Calculated properties

r2SCAN+rVV10 predicts that α-quartz SiO2(0001) with 9.7 geminal silanols per nm², after adsorbing 2.8 HF per nm² (1.44 nm² cell) has a shift of the vacuum level from the unmodified surface (against the potential deep in the slab) of -0.05 eV.
PBE0-D3(BJ)//ωB97X-D3(BJ) predicts that gaseous FeI2(CO)4 (name: tetracarbonyldiiodoiron) (remark: not checked against measurements) has a vertical ionization energy of 8.36 eV, an adiabatic ionization energy (the cation is rearranged) of 8.09 eV and an adiabatic electron affinity of 2.58 eV.
PBEsol predicts that an α-In2Se3-type In2S3 monolayer (-1% in-plane biaxial strain, relaxed starting from a polar phase, metal coordination number 4 in the lower sublayer and 6 in the upper) (remark: not checked against measurements; another form is lower than the polar one) has a computed band gap of 1.21 eV.
r²SCAN predicts that an O atom (bonded to 3 In and 1 Ga at 2.01 to 2.27 Å) in amorphous In-Ga-Zn oxide (In:Ga:Zn = 2:1:1) (defect-free, quenched sample 4) (remark: such values missed their lab check; a learned potential made the glass; the sign means little, as η is near 1) has a quadrupole coupling C_Q of ¹⁷O of -1.96 MHz and a field-gradient asymmetry η of 0.92.
PBE0-D3(BJ) predicts that the gas-phase reaction ReCl(CO)5 → Re(CO)5 + Cl has a bond dissociation enthalpy at 298 K of 342.5 kJ/mol and a reaction entropy at 298 K and 1 bar of 135 J/(mol K).
LAK on r2SCAN geometries gives an O atom (bonded to 2 Ga and 1 Zn at 1.86 to 1.93 Å) in amorphous Ga-Zn oxide (Ga:Zn = 1:1) (defect-free, quenched sample 2) (remark: such values missed their lab check; a learned potential made the glass) a quadrupole coupling C_Q of ¹⁷O of 4.40 MHz.
PBEsol predicts that orthorhombic antipolar ZrO2 (space group No. 61, Pbca) containing magnesium on 3.12% of its cation sites and charge-balancing oxygen vacancies on 1.56% of its O sites (on a (111) polar-phase template at -2% epitaxial strain, in its own energetically favored orientation, one Zr31MgO63 quasirandom configuration) (remark: not checked against measurements) has a shortest edge of the pseudocubic cell of 4.996 Å, a middle edge of the pseudocubic cell of 5.050 Å and a longest edge of the pseudocubic cell of 5.207 Å.
B2GP-PLYP-D3(BJ)//ωB97X-D3(BJ) predicts that the gas-phase dissociative ionization e⁻ + n-Si4H10 → Si2H5⁺ + Si2H5 + 2 e⁻ (parent molecule: tetrasilane) (remark: not checked against measurements) has a thermochemical threshold energy at 0 K of 10.67 eV.